Calculated properties

We ran r²SCAN on the V_N–F complex in Ti₂CN (I4₁/amd, No. 141) (F in 6-fold Ti coordination) (remark: rough, from a coarse k-mesh) and found that its defect relaxation volume is 4.4 Å³.

We ran HSE06 on a vacancy–Mg defect pair (V(O)–Mg(Al)) in theta-Al₂O₃ (lowest formation energy configuration for each q) (remark: not checked against measurements) and found that its relaxation volume for q = -1, E_F at the VBM is 2.6 Å³, its relaxation volume for q = -1, E_F at the CBM is -4.7 Å³, its linear strain dependence of the formation energy under in-plane biaxial tension on (001), defect charge -1, Fermi level pinned at the valence band edge is -31 meV/% and its slope of defect formation energy vs. tensile strain, uniaxial stress along [100], charge -1, Fermi level at the valence band edge is -25 meV/%.

We ran HSE06 on a vacancy–Sn defect pair (V(O)–Sn(Si)) in α-quartz SiO₂ (lowest formation energy configuration for each q) (remark: not checked against measurements) and found that its relaxation volume for q = -1, E_F at the VBM is 11.2 Å³ and its relaxation volume for q = -1, E_F at the CBM is -5.6 Å³.

We ran HSE06 on a Rh-for-Ge substitution (Rh(Ge)) in rutile GeO₂ (P4₂/mnm, No. 136) (lowest formation energy configuration for each q) (remark: not checked against measurements) and found that its relaxation volume for q = -1, E_F at the VBM is 5.2 Å³, its relaxation volume for q = -1, E_F at the CBM is -3.3 Å³, its linear strain dependence of the formation energy under in-plane biaxial tension on (001), defect charge -1, Fermi level pinned at the valence band edge is -64 meV/% and its slope of defect formation energy vs. tensile strain, uniaxial stress along [100], charge -1, Fermi level at the valence band edge is -18 meV/%.

When substitutional Hg (Hg(Ge)) in diamond-cubic Ge (lowest formation energy configuration for each q) is calculated with r²SCAN, the relaxation volume for q = -1, E_F at the VBM is 10.6 Å³, the relaxation volume for q = -1, E_F at the CBM is 3.1 Å³, the linear strain dependence of the formation energy under in-plane biaxial tension on (001), defect charge -1, Fermi level pinned at the valence band edge is -62 meV/%, the strain derivative of the defect formation energy for uniaxial stress along [110] (tensile strain positive), charge state -1, E_F at the VBM, minimum over defect orientations is -56 meV/% and the upper limit over orientations of the formation energy vs. tensile strain slope, uniaxial stress along [110], charge -1, Fermi energy at the valence band edge is -5 meV/%.

We ran HSE06 on interstitial In in zinc-blende InP (F-43m) (in its lowest form at each charge) and found that its relaxation volume for q = +3, E_F at the VBM is 33.8 Å³, its relaxation volume for q = +3, E_F at the CBM is 76.4 Å³, its linear strain dependence of the formation energy under in-plane biaxial tension on (001), defect charge +3, Fermi level pinned at the valence band edge is -136 meV/% and its slope of defect formation energy vs. tensile strain, uniaxial stress along [110], charge +3, Fermi level at the valence band edge is -67 meV/%.

We ran DD-r²SCAN on a Ga–Cd defect pair (Gaᵢ–Cd(Ga)) in α-GaN (lowest formation energy configuration for each q) (remark: not checked against measurements) and found that its relaxation volume for q = +2, E_F at the VBM is 20.8 Å³, its relaxation volume for q = +2, E_F at the CBM is 32.9 Å³, its linear strain dependence of the formation energy under in-plane biaxial tension on (001), defect charge +2, Fermi level pinned at the valence band edge is -394 meV/%, its strain derivative of the defect formation energy for uniaxial stress along [100] (tensile strain positive), charge state +2, E_F at the VBM, minimum over defect orientations is -139 meV/% and its upper limit over orientations of the formation energy vs. tensile strain slope, uniaxial stress along [100], charge +2, Fermi energy at the valence band edge is -121 meV/%.

When Te on P's site in zinc-blende GaP (F-43m) (in its lowest form at each charge) is calculated with HSE06 (remark: not checked against measurements), the relaxation volume for q = +1, E_F at the VBM is 16.3 Å³, the relaxation volume for q = +1, E_F at the CBM is 13.0 Å³, the linear strain dependence of the formation energy under in-plane biaxial tension on (001), defect charge +1, Fermi level pinned at the valence band edge is -102 meV/% and the slope of defect formation energy vs. tensile strain, uniaxial stress along [110], charge +1, Fermi level at the valence band edge is -50 meV/%.

We ran r²SCAN on the V_Zr–F complex in ZrB₂ (P6/mmm, No. 191) (F in 1-fold B coordination) (remark: rough, from a coarse k-mesh) and found that its defect relaxation volume is 0.9 Å³.

When As on Te's site next to Cl on Te's site in zinc-blende CdTe (F-43m) (in its lowest form at each charge) is calculated with DD-r²SCAN (remark: not checked against measurements), the relaxation volume of the defect with charge 0 is -15.2 Å³, the (dE_f/dε_∥)_min over orientations, (001) biaxial strain, tension positive, q = 0 is 26 meV/%, the max. slope of formation energy vs. (001) biaxial tensile strain across orientational variants of the defect, charge 0 is 27 meV/%, the dE_f/dε for uniaxial stress ∥ [110] (ε > 0 in tension, q = 0, min. over orientations) is 4 meV/% and the rate of change of the formation energy with uniaxial-stress tensile strain along [110], q = 0, highest value over orientations is 21 meV/%.

When a Cl–Al defect pair (Cl(C)–Al(Si)) in 4H-SiC (P6₃mc, No. 186) (lowest formation energy configuration for each q) is calculated with DD-r²SCAN (remark: not checked against measurements), the relaxation volume for q = +2, E_F at the VBM is 12.4 Å³, the relaxation volume for q = +2, E_F at the CBM is 13.3 Å³, the linear strain dependence of the formation energy under in-plane biaxial tension on (001), defect charge +2, Fermi level pinned at the valence band edge is -462 meV/% and the slope of defect formation energy vs. tensile strain, uniaxial stress along [100], charge +2, Fermi level at the valence band edge is -184 meV/%.

We ran DD-r²SCAN on a H–Zr defect pair (Hᵢ–Zr(Sc)) in bixbyite Sc₂O₃ (lowest formation energy configuration for each q) (remark: not checked against measurements) and found that its relaxation volume of the defect with charge 0 is 4.0 Å³, its (dE_f/dε_∥)_min over orientations, (001) biaxial strain, tension positive, q = 0 is -60 meV/%, its max. slope of formation energy vs. (001) biaxial tensile strain across orientational variants of the defect, charge 0 is -47 meV/%, its dE_f/dε for uniaxial stress ∥ [110] (ε > 0 in tension, q = 0, min. over orientations) is -41 meV/% and its rate of change of the formation energy with uniaxial-stress tensile strain along [110], q = 0, highest value over orientations is -6 meV/%.

We ran PBEsol on a Se-vacancy complex (V(C)–Se(C)) in diamond (C) (in the lowest-lying minimum on its diffusion path) (remark: depends on the cell's size; a rival form or path lies close; the same calculation in r2SCAN missed its lab check) and found that its relaxation volume of the defect with charge 0 is 5.1 Å³.

We ran r²SCAN on a vacancy–O defect pair (V(Li)–Oᵢ) in LiAl₃ (Pm3̄m, No. 221) (remark: probably only metastable against splitting into two defects) and found that its Ω_rel (supercell size: 216 sites) is 3.0 Å³, its minimum interatomic distance between the defect atom and Al is 1.80 Å, its O defect to vacant-site-center distance is 1.74 Å and its Bader charge of the O defect atom is -1.87 e.

We ran DD-r²SCAN on Ga on Si's site next to Te on Si's site in diamond cubic Si (Fd-3m) (in its lowest form at each charge) and found that its relaxation volume of the defect with charge 0 is 14.2 Å³, its strain derivative of the formation energy in charge state 0 under tensile biaxial strain in the (001) plane is -111 meV/%, its dE_f/dε for uniaxial stress ∥ [110] (ε > 0 in tension, q = 0, min. over orientations) is -68 meV/% and its rate of change of the formation energy with uniaxial-stress tensile strain along [110], q = 0, highest value over orientations is -37 meV/%.

We ran HSEsol on a F–Al defect pair (F(O)–Al(Si)) in zircon (ZrSiO₄) (lowest formation energy configuration for each q) (remark: not checked against measurements) and found that its relaxation volume for q = -1, E_F at the VBM is 8.9 Å³ and its relaxation volume for q = -1, E_F at the CBM is 4.8 Å³.